Sc₂FeSnC (space group P4/mmm, No. 123) by r²SCAN => plasma frequency 2.76 eV, rms Fermi velocity 3.81 ×10⁵ m/s, resistivity times mean free path 26.1 ×10⁻¹⁶ Ω m², lowest plasma frequency 2.59 eV, highest plasma frequency 2.83 eV, resistivity times mean free path along best axis 24.0 ×10⁻¹⁶ Ω m²
FrRu2O8 (space group R-3m) by r²SCAN => plasma frequency 0.74 eV, rms Fermi velocity 0.77 ×10⁵ m/s, resistivity times mean free path 74.3 ×10⁻¹⁶ Ω m², lowest plasma frequency 0.71 eV, highest plasma frequency 0.80 eV, resistivity times mean free path along best axis 61.7 ×10⁻¹⁶ Ω m²
SrMg₃Pt₂ (space group C2/m, No. 12) by r²SCAN => plasma frequency 3.27 eV, rms Fermi velocity 4.75 ×10⁵ m/s, resistivity times mean free path 24.0 ×10⁻¹⁶ Ω m², lowest plasma frequency 2.94 eV, highest plasma frequency 3.67 eV, resistivity times mean free path along best axis 19.7 ×10⁻¹⁶ Ω m²
ScNiIrAl (space group F-43m, No. 216) by r²SCAN => plasma frequency 5.42 eV, rms Fermi velocity 5.20 ×10⁵ m/s, resistivity times mean free path 9.32 ×10⁻¹⁶ Ω m², spin polarisation of current 15 %
TmAgPb (space group P-62m) by r²SCAN => plasma frequency 1.49 eV, rms Fermi velocity 4.09 ×10⁵ m/s, resistivity times mean free path 94.3 ×10⁻¹⁶ Ω m², lowest plasma frequency 1.24 eV, highest plasma frequency 1.89 eV, resistivity times mean free path along best axis 61.6 ×10⁻¹⁶ Ω m²
La3MgIn3 (space group C2/m) by r²SCAN => plasma frequency 1.58 eV, rms Fermi velocity 2.17 ×10⁵ m/s, resistivity times mean free path 48.1 ×10⁻¹⁶ Ω m², lowest plasma frequency 1.20 eV, highest plasma frequency 1.88 eV, resistivity times mean free path along best axis 37.5 ×10⁻¹⁶ Ω m²
Hf4GaGe7 (space group I-4m2) by r²SCAN => plasma frequency 3.00 eV, rms Fermi velocity 5.18 ×10⁵ m/s, resistivity times mean free path 31.5 ×10⁻¹⁶ Ω m², lowest plasma frequency 1.94 eV, highest plasma frequency 3.41 eV, resistivity times mean free path along best axis 24.8 ×10⁻¹⁶ Ω m²
Ta2V3Co (space group R-3m) by r²SCAN => plasma frequency 3.51 eV, rms Fermi velocity 2.98 ×10⁵ m/s, resistivity times mean free path 12.8 ×10⁻¹⁶ Ω m², lowest plasma frequency 3.43 eV, highest plasma frequency 3.66 eV, resistivity times mean free path along best axis 11.8 ×10⁻¹⁶ Ω m²
Ta₄AlC₃ MAX phase by r²SCAN => plasma frequency 3.56 eV, rms Fermi velocity 4.20 ×10⁵ m/s, resistivity times mean free path 17.6 ×10⁻¹⁶ Ω m², lowest plasma frequency 3.19 eV, highest plasma frequency 3.73 eV, resistivity times mean free path along best axis 16.0 ×10⁻¹⁶ Ω m²
Y₂MnAgC (space group P4/mmm, No. 123) by r²SCAN => plasma frequency 2.90 eV, rms Fermi velocity 4.20 ×10⁵ m/s, resistivity times mean free path 25.6 ×10⁻¹⁶ Ω m², lowest plasma frequency 2.82 eV, highest plasma frequency 3.05 eV, resistivity times mean free path along best axis 24.3 ×10⁻¹⁶ Ω m²
FeCo₅Ge₃ (space group P6₃/mcm, No. 193) by r²SCAN => plasma frequency 2.36 eV, rms Fermi velocity 2.26 ×10⁵ m/s, resistivity times mean free path 22.9 ×10⁻¹⁶ Ω m², lowest plasma frequency 2.07 eV, highest plasma frequency 2.85 eV, resistivity times mean free path along best axis 14.7 ×10⁻¹⁶ Ω m²
Ti₇Al₆ (space group R-3m, No. 166) by r²SCAN => plasma frequency 2.06 eV, rms Fermi velocity 2.13 ×10⁵ m/s, resistivity times mean free path 26.8 ×10⁻¹⁶ Ω m², lowest plasma frequency 1.60 eV, highest plasma frequency 2.25 eV, resistivity times mean free path along best axis 22.1 ×10⁻¹⁶ Ω m²